| Formula | System | Theory | Remark | Result |
|---|---|---|---|---|
| diamond (C) | mercury substitutional (Hg(C)), charge 0, spin 1, about C2v symmetry, nucleus: C with 3 C at 1.49 to 1.50 Å and 1 Hg at 1.96 Å, with the most spin, mean of 2 alike | PBEsol on HSE06 geometries | - | isotropic HFCC for ¹³C 17.3 MHz; anisotropic ¹³C HFC A_aniso (A∥ = A_iso + 2A_aniso) 22.7 MHz; Voronoi spin population of the atom 0.370 electrons |
| 4H-SiC | complex of arsenic substituting for silicon and vanadium substituting for silicon, 4H polytype, charge +1, spin 1/2, on the hexagonal site of Si and the quasi-cubic site of Si, about Cs symmetry, nucleus: C with 3 Si at 1.86 to 1.89 Å and 1 V at 1.94 Å, 1.94 Å from the atom with the most spin, mean of 2 alike | r²SCAN on HSE06 geometries | in a test radical the isotropic part was over 25% off the all-electron value | isotropic HFCC for ¹³C -16.8 MHz; anisotropic ¹³C HFC A_aniso (A∥ = A_iso + 2A_aniso) 1.02 MHz |